DFT results

Crystal  Symmetry  System  Theory  Result
BaVAsO6  P-31m  -  GGA-PBEsol  theoretical band gap 1.84 eV
CuAl3As2Se2  P-4m2, #115  -  PET-OMat-S (machine-learned potential)  formation energy -0.55 eV/atom
Sc4CoCu2Ga  R-3m  +1.2% biaxial strain in the (10-10) plane  HSE  theoretical band gap 0.00 eV
NbC  P-6m2, #187  +0.8% uniaxial strain parallel to [0001]  r²SCAN  density of states within about 0.2 eV of the Fermi level 0.797 states/eV per atom; mean Fermi velocity 3.704 10⁵ m/s; energy relative to the unstrained cell 1.278 meV/atom; uniaxial stress, positive in tension 4.887 GPa
RuNi2Pt2Pd  P4/mmm, #123  -  GGA-PBEsol  net magnetic moment 0.23 μB/atom
tetragonal rutile VO2  -  +−+− spin arrangement  WC  net magnetic moment 0.00 μB/atom
SrZrSe3  Pnma  +1% uniaxial strain along [001], other dimensions held  MACE-MPA-0 (machine-learned potential)  energy relative to the unstrained cell 0.657 meV/atom; uniaxial stress, positive in tension 0.785 GPa
RbLiHgTe2  I-4m2, #119  with the lattice vectors of CsLiHgTe2  GGA-PBEsol  bulk modulus 16 GPa